Simulation summary

| formula | space group | system | method | remark | result |
|---|---|---|---|---|---|
| triclinic Hf3Zr3RuS | #1 | - | r2SCAN | - | average Hf nearest-neighbor distance 2.529 Å |
| W2RuNi | - | (100) film, about 8 Å thick ({110} on the underlying tetragonal axes) | PBEsol | - | lattice parameter a 3.807 Å; lattice parameter b 7.587 Å; mean NN distance 2.585 Å; vertical height h between the lowest and highest atoms 5.592 Å |
| chalcopyrite MgSiAs2 | - | point defect Sc_Mg, substituted fraction x = 1/16 | HSE06 | doubtful | M_tot per cell 1 Bohr magnetons |
| orthorhombic HfSn2GeO8 | #65 | - | HSE06 | - | theoretical band gap 3.7 eV |